DFT results

[DFT-r2SCAN] Na₂BaSiS₄ in I4̄2m, no. 121: E_form = -1.53 eV per atom